formula	symmetry	method	result
La3ZnN	Pnma, #62	r2SCAN+rVV10	plasma frequency 1.60 eV; rms Fermi velocity 2.54 ×10⁵ m/s; resistivity times mean free path 55.5 ×10⁻¹⁶ Ω m²; lowest plasma frequency 1.47 eV; highest plasma frequency 1.81 eV; resistivity times mean free path along best axis 46.0 ×10⁻¹⁶ Ω m²
Mn2PdTe6	P-31m, #162	r2SCAN+rVV10	volume 25.7 Å³ per atom
C10H14N2O4	P-1	r2SCAN+rVV10	hole mass (at 6° from b) 3.2 m_e; hole mass (along a) 4.7 m_e
Cs3Ce2BiTe6	C2/m, #12	hybrid DFT (HSE06)	theoretical least direct gap 2.80 eV